orthorhombic Ba4AsBr5 (Immm, no. 71) by diffusion Monte Carlo on cohesion (with LDA's fixed nodes, against r2SCAN+rVV10) -> ΔE_coh (DMC − DFT) -0.12 eV/atom
SrMg2P2 (P-3m1) by diffusion Monte Carlo on cohesion (with LDA's fixed nodes, against r2SCAN+rVV10) -> ΔE_coh (DMC − DFT) -0.31 eV/atom
hexagonal RbSrBO3 (P63/mmc, no. 194) by diffusion Monte Carlo on cohesion (with LDA's fixed nodes, against r2SCAN) -> ΔE_coh (DMC − DFT) -0.08 eV/atom
Ca2MgSi2O7 (P-421m) by diffusion Monte Carlo on cohesion (with LDA's fixed nodes, against r2SCAN) -> ΔE_coh (DMC − DFT) -0.02 eV/atom
Ba2OTe (P4/nmm) by diffusion Monte Carlo on cohesion (with LDA's fixed nodes, against r2SCAN+rVV10) -> ΔE_coh (DMC − DFT) -0.30 eV/atom
trigonal BaCa2Sb2 (P-3m1, no. 164) by diffusion Monte Carlo on cohesion (with LDA's fixed nodes, against r2SCAN+rVV10) -> ΔE_coh (DMC − DFT) -0.30 eV/atom
NaBr (P63/mmc) by diffusion Monte Carlo on cohesion (with LDA's fixed nodes, against r2SCAN) -> ΔE_coh (DMC − DFT) 0.11 eV/atom
strontiofluorite (strontium difluoride) by diffusion Monte Carlo on cohesion (with LDA's fixed nodes, against r2SCAN) -> ΔE_coh (DMC − DFT) -0.03 eV/atom